Calculated properties

Rb2Pt(SeO3)2 in C2/m / r2SCAN+rVV10 / electron effective mass 2.00 mₑ
Ga<sub>2</sub>AuCuSe<sub>4</sub> in I-4 / r2SCAN meta-GGA / electron effective mass 0.05 mₑ
KSbO3 in Pn-3 / r2SCAN meta-GGA / electron effective mass 0.39 mₑ
Ag<sub>5</sub>TbBa<sub>2</sub>S<sub>6</sub> in C2/m / r2SCAN meta-GGA / electron effective mass 0.56 mₑ
KSO<sub>2</sub>Br in Pmmn / r2SCAN+rVV10 / electron effective mass 0.81 mₑ
Cu<sub>2</sub>AgF<sub>8</sub> in I222 / r2SCAN meta-GGA / electron effective mass 4.00 mₑ
C13H10ClNO in P-1 / r2SCAN+rVV10 / electron effective mass 6.00 mₑ
Cs2H2P2O7 in C2/c / r2SCAN meta-GGA / electron effective mass 0.48 mₑ
K2F13 in P-1 / r2SCAN meta-GGA / electron effective mass 43.00 mₑ
Cd<sub>2</sub>BaK<sub>2</sub>O<sub>4</sub> in C2/m / r2SCAN meta-GGA / electron effective mass 0.50 mₑ
K<sub>5</sub>Cl<sub>4</sub>F in I4/mmm / r2SCAN+rVV10 / electron effective mass 0.61 mₑ
BaZn<sub>2</sub>B<sub>2</sub>O<sub>6</sub> in P-1 / r2SCAN meta-GGA / electron effective mass 0.52 mₑ
ThTb<sub>3</sub>K<sub>3</sub>Se<sub>8</sub> in R-3m / r2SCAN+rVV10 / electron effective mass 0.72 mₑ
PtI<sub>4</sub>O<sub>12</sub> in P-1 / r2SCAN+rVV10 / electron effective mass 1.90 mₑ
SrRh(PO4)2 in C2/m / r2SCAN meta-GGA / electron effective mass 7.80 mₑ
K2SnAs2S6 in P-3 / r2SCAN+rVV10 / electron effective mass 0.53 mₑ